Simulation summary

## Si(111), H-capped at every top Si atom, with I in place of 7.8 H per nm², reaction H(surface) + 1/2 I2(g) → I(surface) + 1/2 H2(g), 1.15 nm^2 surface supercell
rev-vdW-DF2//r2SCAN+rVV10 results
remark: r2SCAN+rVV10 missed its lab check on metals
coverage-averaged reaction energy, 0 → this coverage: -0.68 eV

## an O vacancy near the interface of SiO2 on Si3N4, 2.7 Å into the amorphous SiO2 from interface 1, at a site bonded to 2 Si
r²SCAN results
remark: one site in one model; the same calculation in HSE06 missed its lab check
effective electron correlation energy, U_eff, of the defect in charge state +1: 0.32 eV
effective electron correlation energy, U_eff, of the defect in charge state 0: 2.56 eV

## free-standing brookite TiO₂(210) slab with 5 cation layers, indexed with a = 9.2 Å, b = 5.4 Å, c = 5.1 Å, no adsorbates
one-shot HSE06 on r2SCAN+rVV10 orbitals and geometries results
remark: not checked against measurements; the k-mesh can miss a band edge
E_vac − E_VBM averaged over both surfaces: 8.22 eV

## AuTlSb (space group Pna2₁, orthorhombic), crystal structure from r2SCAN, cell edges c, a, b in order of increasing length
r2SCAN+SOC + Boltzmann transport with a constant mean free path results
remark: the same calculation in r2SCAN missed its lab check; without dispersion, so weakly bound layers or chains may lie too far apart; so anisotropic that a polycrystal's value can lie far from the mean
single-band carrier concentration at 295 K from the absolute value of the mean R_H: 0.310 ×10²² cm⁻³
Hall mobility per nm of mean free path at 295 K: 2.82 cm² V⁻¹ s⁻¹

## monoclinic HfO₂ (space group P2₁/c, monoclinic), Mo in an interstitial position (Moᵢ), charge +2, spin 1, about Ci symmetry, nucleus: O with 1 Mo at 2.08 Å and 3 Hf at 2.10 to 2.22 Å, 2.08 Å from the atom with the most spin, mean of 2 alike
HSE06 results
remark: the ground state is unsure
smallest-magnitude principal value of the ¹⁷O hyperfine tensor: 1.03 MHz
¹⁷O HFC principal value A_ii (second largest in magnitude): 3.93 MHz
¹⁷O A-tensor eigenvalue of largest magnitude: -7.98 MHz
core-polarisation term of the isotropic ¹⁷O HFCC: 2.35 MHz

## bare Ru(0001), (1-ethyl-1,4-cyclohexadiene)(ethylbenzene)ruthenium adsorbed, 1.01 nm² cell
r2SCAN+rVV10 results
remark: crowded by its periodic images; the adsorbed molecule has a nearly broken bond
adsorption energy for molecular (undissociated) adsorption, negative if favorable: -3.40 eV

## gas-phase ion-pair formation e⁻ + Zr(NEtMe)3 → Zr(NEtMe)2⁺ (rearranged) + NEtMe⁻ + e⁻
r2SCAN-D4//ωB97X-D3(BJ) results
remark: not checked against measurements
thermochemical threshold at 0 K: 8.15 eV

## the aqueous equilibrium [NbOCl2(OH)(H2O)2] ⇌ [NbOCl2(OH)2(H2O)]⁻ + H⁺
PBE0-D3(BJ)/SMD//B3LYP-D4 with 12 explicit outer waters results
remark: the same calculation in ωB97M-V/SMD missed its lab check; the method's mean absolute error on like measurements is 2.2 log units
ionisation constant pKa at 25 °C: 2.3